compound  space group  method  volume scaling exponent of the magnetic moment  bulk modulus (K) [GPa]
Sc₅Zr₃ intermetallic  Pmn2₁  DFT (r2SCAN)  0.93  69.1